DFT results

Calculations on a copper-for-cadmium substitution in Pb<sub>3</sub>CdSSe<sub>3</sub> (P1, no. 1) (1 out of 4) with rev-vdW-DF2 (remark: doubtful: it includes the strain energy of another functional's geometry) yield a substitution energy of 1.69 eV.
With HSEsol, we obtain for the (11-20) surface of FePt2 (P63/mmc) (8.6 Å film) (remark: doubtful) a spin polarisation near the Fermi level of -27.57 %.
With MACE-MPA-0 (machine-learned potential), we obtain for ZrNbW2N4 (P-6m2) (remark: doubtful: it relaxed to a cell whose proportions differ from the given one's by over 8%) a bulk modulus of 242 GPa.
Calculations on a neutral vacancy on the silicon sublattice (next to 3 Ge, 2 Mo, 2 Si and 3 W) in W<sub>2</sub>MoGe<sub>3</sub>Si<sub>3</sub> (Cm, no. 8) (calculated in a cell of 27 atoms) with DFT (LDA) yield a density of states within about 0.4 eV of the Fermi level of 0.367 states/eV per atom.
With hybrid DFT (HSE06), we obtain for Ba<sub>2</sub>LaAg<sub>6</sub> (P6/mmm, no. 191) a density of states within about 0.2 eV of the Fermi level of 0.517 states/eV per atom.
Calculations on Te substituting for Cl in Rb2KRhCl6 (P-3m1) (1 in 18) with DFT-PBEsol yield a calculated gap between filled and empty levels of 0.201 eV.
With DFT-PBEsol, we obtain for TlSe-type KInS<sub>2</sub> an elastic constant C13 of 8.11 GPa, an elastic constant C33 of 96.89 GPa, an elastic constant C44 of 10.16 GPa, a Poisson's ratio (Hill average) of 0.256, a longitudinal speed of sound in a polycrystal of 3.578 km/s and a transverse speed of sound in a polycrystal of 2.049 km/s.
Calculations on Cs<sub>2</sub>PbSn<sub>2</sub>Te<sub>4</sub> (C2/m, no. 12) with PET-MAD-S 1.6 (machine-learned potential) yield a formation energy of -0.74 eV per atom.
With DFT-PBEsol, we obtain for a neutral vacancy on the iridium sublattice (site 1 of 2) in Mo<sub>12</sub>Ir<sub>2</sub>PtAl (Pmm2, no. 25) (calculated in a cell of 32 atoms) a density of states within about 0.4 eV of the Fermi level of 0.859 states/eV per atom.
With DFT-PBEsol, we obtain for a germanium-for-arsenic substitution (site 1 of 5) in In<sub>7</sub>As<sub>5</sub>Sb<sub>2</sub> (Cm, no. 8) (1 out of 15) a substitution energy of 1.00 eV.
With DFT (r2SCAN), we obtain for a sulfur-for-selenium substitution (site 8 of 8) in Pb<sub>5</sub>Zn<sub>5</sub>Se<sub>8</sub>Te<sub>2</sub> (P1, no. 1) (1 out of 16) a lattice constant a of 4.115 Å, a lattice constant b of 10.21 Å, a lattice constant c of 15.38 Å, a mean distance from the doped site to its 2 nearest neighbours of 2.311 Å and a change in volume per atom of -0.497 %.
Calculations on In<sub>3</sub>Ga<sub>2</sub>AsSb<sub>4</sub> (Cm, no. 8) with MACE-MPA-0+D3(BJ) (machine-learned potential) yield a volume of 31.0 Å³ per atom.
With hybrid DFT (HSE06), we obtain for a slab model of the (11-20) surface of GdPtP (ca. 10 Å thick, outermost gadolinium exchanged for lanthanum) a density of states within about 0.2 eV of the Fermi level of 0.202 states/eV per atom, a spin polarisation near the Fermi level of 16.78 % and a largest spin moment on one atom of 7.115 μB.
With DFT (r2SCAN), we obtain for Hf6ZrNbN8 (C2) a density of states within about 0.4 eV of the Fermi level of 0.293 states/eV per atom and an energy of mixing from Hf3NbN4 and Hf3ZrN4 in the C2/c structure of -1.013 meV/atom.
Calculations on a copper-for-iron substitution in Fe<sub>2</sub>AlSi (P4/mmm, no. 123) (1 out of 16) with DFT-PBEsol yield a density of states within about 0.4 eV of the Fermi level of 0.743 states/eV per atom.
With DFT (r2SCAN), we obtain for TiV<sub>4</sub>Cr (C2/m, no. 12) a lattice constant a of 4.262 Å, a lattice constant b of 4.120 Å, a lattice constant c of 9.245 Å, a density of 6.216 g/cm³, a mean distance to the nearest neighbour of 2.524 Å and a β of the conventional cell of 91.99 °.
With PET-OMat-S (machine-learned potential), we obtain for HfNiSi2 (P4/nmm) (remark: without LO-TO splitting) a highest zone-center phonon frequency of 378 cm⁻¹.
With DFT (r2SCAN), we obtain for a neutral Si vacancy (site 2 of 3) in La2Rh3ZnSi4 (P-4m2) (40-atom cell) a mean outward shift of the defect site's first shell of neighbours of -0.054 Å and a largest shift of a host atom of 0.073 Å.
With DFT (r2SCAN), we obtain for the Cd<sub>4</sub>HgS<sub>2</sub>Se<sub>3</sub>(11-20) surface (R3m, no. 160) (6.4 Å thick layer) a calculated band gap of 1.70 eV.
Calculations on a neutral vacancy on the aluminum sublattice (site 3 of 3) in Ba<sub>2</sub>Ag<sub>3</sub>InAl<sub>4</sub> (P-4m2, no. 115) (30-atom cell, μ<sub>i</sub> = μ<sub>i</sub>(pure element)) with PET-OMat-S (machine-learned potential) yield a formation energy of 0.47 eV.
Calculations on Ni<sub>2</sub>AlO<sub>4</sub> (I4<sub>1</sub>/amd, no. 141) with DFT (r2SCAN) yield a density of states within about 0.4 eV of the Fermi level of 0.430 states/eV per atom, a spin polarisation near the Fermi level of 91.11 % and a largest spin moment on one atom of 1.364 μB.
With DFT (r2SCAN), we obtain for a slab model of the (110) surface of ZrPtZnIn (≈9-Å-thick layer) a work function of 4.42 eV.
With PET-OMAD-S (machine-learned potential), we obtain for Ga<sub>4</sub>AlPSb<sub>4</sub> (R3m, no. 160) a shear modulus (Hill average) of 27.19 GPa, a Young's modulus (Hill average) of 69.54 GPa, an elastic constant C11 of 92.79 GPa, an elastic constant C12 of 34.09 GPa, an elastic constant C13 of 28.67 GPa and an elastic constant C33 of 103.5 GPa.
With DFT-PBEsol, we obtain for Fe<sub>3</sub>PdPt<sub>3</sub>Ni<sub>2</sub> (Cm, no. 8) a formation energy of -0.13 eV per atom.
With hybrid DFT (HSE06), we obtain for WNiGe (Pnma, no. 62) a formation energy of -0.04 eV per atom.
Calculations on Bi substituting for Ti (6-fold site) in LiScTi2O6 (R3) (1 in 8) with DFT-PBEsol yield a calculated gap between filled and empty levels of 0.073 eV.
With rev-vdW-DF2, we obtain for a chromium-for-titanium substitution in 1T-TiTe<sub>2</sub> (1 out of 9) a substitution energy of 1.78 eV.
With r2SCAN+SOC, we obtain for the Mg<sub>8</sub>Bi(100) surface (I4/mmm, no. 139) (9.7 Å thick layer) (remark: doubtful: it includes the strain energy of another functional's geometry) a surface energy of 0.74 J/m².
With DFT-PBEsol, we obtain for the (001) surface of CrIr4 (I4/m) (7.5 Å film) a density of states within about 0.2 eV of the Fermi level of 1.178 states/eV per atom, a spin polarisation near the Fermi level of 5.06 % and a largest spin moment on one atom of 2.139 μB.
Calculations on MgSnFeF6 (C2) with DFT-PBEsol yield a largest spin moment on one atom of 3.438 μB.
With PBEsol+SOC, we obtain for a neutral vacancy on the barium sublattice (11-fold site) in Ba<sub>2</sub>SiS<sub>4</sub> (Ama2, no. 40) (calculated in a cell of 28 atoms) (remark: doubtful: the moment doesn't fit the electron count, so bands are partly filled on this k-mesh) a net spin moment of the cell of 0.999 μB, a largest spin moment on one atom of 0.292 μB and a largest orbital moment on one atom, in size of 0.004 μB.
With hybrid DFT (HSE06), we obtain for the TaRuCoZn(110) surface (F-43m, no. 216) (8.5 Å thick layer) a density of states within about 0.2 eV of the Fermi level of 0.431 states/eV per atom.